{"formula": "Nb2VAlN2", "sg": "Imm2", "xc": "r²SCAN", "remark": "doubtful: the average over energy may be far from the value at the Fermi level itself, and can even change the other way", "density of states N(E) averaged over approximately E_F ± 0.2 eV [states/eV per atom]": 0.576}
{"formula": "chalcopyrite zinc tin nitride", "case": "+1% (001) biaxial strain, out-of-plane dimension fixed", "xc": "PET-MAD-S 1.6 (machine-learned potential)", "remark": "without LO-TO splitting", "ω_max(Γ) [1/cm]": 640}
{"formula": "ordered Ba₀.₅Ca₀.₅Si₂", "sg": "C222₁", "xc": "HSE06", "longitudinal acoustic velocity (polycrystalline average) [km/s]": 5.639, "transverse elastic wave velocity in the polycrystal [km/s]": 3.182, "Θ_D (elastic) [K]": 368.7}
{"formula": "Y₂SiMoO₈", "sg": "I4̄", "case": "keeping the Y₂GeMoO₈ lattice", "xc": "CHGNet 0.3.0+D3(BJ) (machine-learned potential)", "frequency of the lowest Γ-point optical mode (negative values denote imaginary frequencies) [1/cm]": -91.04}